Calculated properties

Compound & Case & Theory & Remark & Result \\
\hline
orthorhombic Hf0.5Zr0.5O2 between TiN(111) electrodes & O atom (bonded to 2 Hf at 2.03 to 2.05 Å and 1 Zr at 2.23 Å; 2.8 Å from the defect's centre; 4.2 Å into the orthorhombic Hf0.5Zr0.5O2 from the electrode's outer plane that the polarization points towards) at Al on Zr's site (2.8 Å into the orthorhombic Hf0.5Zr0.5O2 from the electrode's outer plane that the polarization points towards) in a stack & r2SCAN ΔSCF & atoms' shifts narrowly missed their lab check; one small model of the interface; the stack's own moments are left out; the oxide's binding energies are probably too high & O 1s BE (vs. EF, calibrated to one measured line) 531.18 eV \\
pristine monoclinic HfO2(-111) & O atom (bonded to C) of intact adsorbed CO, at a coverage of 0.76/nm² & PBEsol ΔSCF on r2SCAN+rVV10 geometries & its lab check passed, but had no case like this; less sure, as electrons probably drifted into a level that the hole pulls down & binding energy Eb of the oxygen 1s level with respect to the vacuum level of the surface without adsorbates (calibrated to one measured line) 540.61 eV; O 1s core-level shift with respect to the substrate line 4.96 eV \\
hydroxylated β-Ga2O3(010) surface with 5.8 terminal and 5.8 bridging OH groups per nm² & surface O atom (bonded to 2 Ga, and to Zr of the adsorbate; 1.7 Å below the adsorbate-free surface's top heavy atom) beside the adsorbed product of the step O-H* + ZrCl4 → O-ZrCl3* + HCl, at a coverage of 0.73/nm² & HSE06 ΔSCF on r2SCAN+rVV10 geometries & its lab check passed, but had no case like this; the product may have lower forms & binding energy Eb of the oxygen 1s level with respect to the vacuum level of the surface without adsorbates (calibrated to one measured line) 535.84 eV; O 1s core-level shift with respect to the substrate line 0.09 eV \\
clean (110) surface of molybdenum & O atom (bonded to C, and to 2 Mo of the surface) of intact adsorbed COS, at a coverage of 0.89/nm² & PBEsol ΔSCF on r2SCAN+rVV10 geometries & its lab check passed, but had no case like this; partly dissociated, with a bond stretched by over 18%; at best metastable, as a reacted form is lower & O 1s binding energy (referenced to the Fermi level, calibrated to one measured line) 531.42 eV \\
W(110)-(2×1) with 0.5 ML of O in threefold hollow sites & O atom (in O2Ru; bonded to Ru, and to 2 W of the surface) of reacted RuO4 (split into O2Ru (on W) and 2 × O (on W)), at a coverage of 0.88/nm² & PBEsol ΔSCF on r2SCAN+rVV10 geometries & its lab check passed, but had no case like this; other products may be lower & O 1s binding energy (referenced to the Fermi level, calibrated to one measured line) 530.33 eV \\
(101)-oriented α-cristobalite SiO2 with a single-silanol surface concentration of 4.9 × 10¹⁴ cm⁻² & surface O atom (bonded to H and Si, and to Ga of the adsorbate; 0.1 Å above the adsorbate-free surface's top heavy atom) beside intact adsorbed GaMe2(OiPr), at a coverage of 0.61/nm² & PBEsol ΔSCF on r2SCAN+rVV10 geometries & its lab check passed, but had no case like this & binding energy Eb of the oxygen 1s level with respect to the vacuum level of the surface without adsorbates (calibrated to one measured line) 539.35 eV; O 1s core-level shift with respect to the substrate line 1.41 eV \\
clean (0001) surface of cobalt & O atom (in CO; bonded to C) of the adsorbed product of the step Mo(CO)6 → Mo(CO)5* + CO*, at a coverage of 1.19/nm² & r2SCAN ΔSCF on r2SCAN+rVV10 geometries & its lab check passed, but had no case like this; the product may have lower forms & O 1s binding energy (referenced to the Fermi level, calibrated to one measured line) 530.74 eV \\
hydroxylated hexagonal La2O3(0001), with 10.0 OH per nm² & surface O atom (bonded to 3 La, and to Al of the adsorbate; 0.3 Å below the adsorbate-free surface's top heavy atom) beside the adsorbed product of the step O-AlCl2* + H2O → O-AlCl(OH)* + HCl (earlier: AlCl3 monomer binds at O-H and loses Cl as HCl), coverage 0.83 per nm² & HSE06 ΔSCF on r2SCAN+rVV10 geometries & its lab check passed, but had no case like this; one of several forms of this termination; the surface is metastable, as it has a lower form; the product may have lower forms; a little less sure, as it converged slowly & binding energy Eb of the oxygen 1s level with respect to the vacuum level of the surface without adsorbates (calibrated to one measured line) 532.77 eV \\
hydroxylated w-ZnO(10-10), 3.0 OH_t + 3.0 OH_b + 3.0 H2O per nm² & surface O atom (bonded to H and 3 Zn; donating an H bond to O; 1.7 Å below the adsorbate-free surface's top heavy atom) beside the adsorbed product of the step O-H* + TiCl4 → O-TiCl3* + HCl, at a coverage of 0.75/nm² & HSE06 ΔSCF on r2SCAN+rVV10 geometries & its lab check passed, but had no case like this; the product may have lower forms & binding energy Eb of the oxygen 1s level with respect to the vacuum level of the surface without adsorbates (calibrated to one measured line) 536.90 eV; O 1s core-level shift with respect to the substrate line 1.95 eV \\
pristine monoclinic ZrO2(-111) & surface O atom (bonded to 2 Zr, and to C of the adsorbate; 0.1 Å above the adsorbate-free surface's top heavy atom) beside intact adsorbed CO2, at a coverage of 0.75/nm² & HSE06 ΔSCF on r2SCAN+rVV10 geometries & its lab check passed, but had no case like this & binding energy Eb of the oxygen 1s level with respect to the vacuum level of the surface without adsorbates (calibrated to one measured line) 536.87 eV; O 1s core-level shift with respect to the substrate line 1.69 eV \\
amorphous Al2O3 surface with OH at an areal density of 7.2 nm⁻² & O atom (bonded to C and Si, and to Al of the surface) of intact adsorbed SiPh(OMe)3, at a coverage of 0.45/nm² & HSE06 ΔSCF on r2SCAN+rVV10 geometries & its lab check passed, but had no case like this; one small patch, and a learned potential made the glass; the surface is metastable, as it has a lower form & binding energy Eb of the oxygen 1s level with respect to the vacuum level of the surface without adsorbates (calibrated to one measured line) 538.73 eV; O 1s core-level shift with respect to the substrate line 2.74 eV \\
TiN(111)/monoclinic HfO2(001)/TiN(111) capacitor & O atom (bonded to 3 Hf at 2.02 to 2.20 Å; 2.4 Å from the defect's centre; 3.2 Å into the monoclinic HfO2(001) from the electrode's outer plane) at an O vacancy (0.9 Å outside the electrode's outer plane) in a stack & r2SCAN ΔSCF & atoms' shifts narrowly missed their lab check; one small model of the interface; the oxide's binding energies are probably too high & O 1s BE (vs. EF, calibrated to one measured line) 531.19 eV \\
clean (111) surface of platinum & O atom (in CO; bonded to C) of the adsorbed product of the step CCTBA → CO* + C11H10Co2O5* (CCTBA dissociates at its Co-C bond), at a coverage of 0.94/nm² & r2SCAN ΔSCF on r2SCAN+rVV10 geometries & its lab check passed, but had no case like this; the program warned about the relaxation's electronic state; the product may have lower forms & O 1s binding energy (referenced to the Fermi level, calibrated to one measured line) 530.35 eV \\
clean (111) surface of nickel & O atom (in C5MoO5; bonded to C and Mo) of reacted Mo(CO)6 (split into C5MoO5 (on Ni) and CO (on Ni)), at a coverage of 1.20/nm² & PBEsol ΔSCF on r2SCAN+rVV10 geometries & its lab check passed, but had no case like this; other products may be lower & O 1s binding energy (referenced to the Fermi level, calibrated to one measured line) 531.19 eV \\
(111) surface of TiN with a full NH overlayer where the next nitrogen layer would lie & O atom (in HO2; bonded to H and O, and to Ti of the surface; donating an H bond to N) of reacted O3 (split into HO2 (with H from the slab, on Ti) and O (on Ti)), at a coverage of 1.08/nm² & PBEsol ΔSCF on r2SCAN+rVV10 geometries & its lab check passed, but had no case like this; an idealized termination; other products may be lower & O 1s binding energy (referenced to the Fermi level, calibrated to one measured line) 532.62 eV \\
Si0.5Ge0.5(100) with every Si–Ge dimer saturated by OH (on Si) and H (on Ge), adjacent dimers in a row oppositely oriented & surface O atom (bonded to H, and to Si of the adsorbate; donating an H bond to O; 0.2 Å above the adsorbate-free surface's top heavy atom) beside reacted SiHMe3 (split into C3H10OSi (with OH from the slab, with no bond to the surface) and H (on Si)), at a coverage of 0.82/nm² & HSE06 ΔSCF on r2SCAN+rVV10 geometries & its lab check passed, but had no case like this; one random arrangement of the alloy; other products may be lower & binding energy Eb of the oxygen 1s level with respect to the vacuum level of the surface without adsorbates (calibrated to one measured line) 535.92 eV \\